Calculated properties

The reaction 4 PC8H18O3* → P2C16H34O5* + PC8H19O3* + PC8H17O3* + H2O* at a full inhibitor layer of octylphosphonic acid (bound by OctPO3H2 → PC8H18O3* + ½ H2; 5.0 per nm²) on bare TiN(100) (1.78 nm² cell) was studied in transition-state theory on optB88-vdW//r2SCAN+rVV10 (remark: r2SCAN+rVV10 missed its lab check on layers' densities and losses; a higher saddle may lie on the way; other bonds change too; the products may lie far above their lowest places; the saddle may be that of another motion; with estimated vibrations), where its log kb (base 10, backward reaction, s⁻¹) at 250 °C equals 7.6.
The reaction MoF6 → MoF5* + F* at a full inhibitor layer of (dimethylamino)trimethylsilane (bound by SiMe3(NMe2) → SiC5H14N* + ½ H2; 2.0 per nm²) on clean W(110) (1.48 nm² periodic slab, gas held at 10 Pa) was studied in transition-state theory on rev-vdW-DF2//r2SCAN+rVV10 (remark: not checked against measurements; an unconfirmed saddle; the inhibitors move aside, over an unknown barrier; with estimated vibrations), where its log kb (base 10, backward reaction, s⁻¹) at 400 °C equals 6.7 and its log10 of the reactive uptake coefficient at 400 °C equals 0.0.